When In on Hf's site next to Lu on Hf's site in monoclinic HfO2 in P21/c (charge -1, spin 1/2, about C1 symmetry, nucleus: O with 1 Hf at 2.10 Å, 1 Lu at 2.23 Å and 1 In at 2.28 Å, with the most spin) is calculated with DD-PBE0 on HSE06 geometries (remark: this charge is never the stable one), the ¹⁷O hyperfine coupling (Axx + Ayy + Azz)/3 is -40.5 MHz, the ¹⁷O dipolar hyperfine coupling T (A∥ = a_iso + 2T) is -122 MHz, the ¹⁷O nuclear quadrupole coupling e²Qq/h is -14.6 MHz and the ∫(ρ↑ − ρ↓) dV over the atom's Voronoi cell is 0.825 electrons.
We ran hybrid DFT (HSE06) on a pair made of a sulfur-on-oxygen substitution and a sulfur-on-oxygen substitution in B4 zinc oxide (charge +1, spin 1/2, about Cs symmetry, nucleus: O with 4 Zn at 1.93 to 1.99 Å, 3.36 Å from the atom with the most spin, mean of 2 alike) (remark: this charge is never the stable one) and found that its ¹⁷O hyperfine coupling (Axx + Ayy + Azz)/3 is -8.72 MHz, its ¹⁷O dipolar hyperfine coupling T (A∥ = a_iso + 2T) is -6.64 MHz, its ¹⁷O nuclear quadrupole coupling e²Qq/h is -0.62 MHz, its η_EFG is 0.67, its ∫(ρ↑ − ρ↓) dV over the atom's Voronoi cell is 0.039 electrons and its atomic s spin population ρs (PAW sphere) is 0.001 electrons.
We ran PBEsol on HSE06 geometries on a pair made of a lanthanum-on-aluminum substitution and an yttrium-on-aluminum substitution in α-alumina in R-3c (charge -1, spin 1/2, about C1 symmetry, nucleus: O with 3 Al at 1.80 to 2.00 Å and 1 La at 2.43 Å, 3.09 Å from the atom with the most spin) and found that its ¹⁷O hyperfine coupling (Axx + Ayy + Azz)/3 is -62.7 MHz, its ¹⁷O dipolar hyperfine coupling T (A∥ = a_iso + 2T) is -2.59 MHz, its ¹⁷O nuclear quadrupole coupling e²Qq/h is 3.59 MHz and its ∫(ρ↑ − ρ↓) dV over the atom's Voronoi cell is 0.052 electrons.
We ran PBEsol on HSE06 geometries on a cobalt-on-zirconium substitution in m-zirconia (charge +1, spin 2, about C1 symmetry, nucleus: O with 1 Co at 2.08 Å and 3 Zr at 2.11 to 2.23 Å, 2.08 Å from the atom with the most spin) (remark: a lower, rearranged state exists; the ground state is unsure; another electronic state than HSE06's) and found that its ¹⁷O hyperfine coupling (Axx + Ayy + Azz)/3 is -14.1 MHz, its ¹⁷O dipolar hyperfine coupling T (A∥ = a_iso + 2T) is -4.35 MHz, its ¹⁷O nuclear quadrupole coupling e²Qq/h is -2.26 MHz and its ∫(ρ↑ − ρ↓) dV over the atom's Voronoi cell is 0.123 electrons.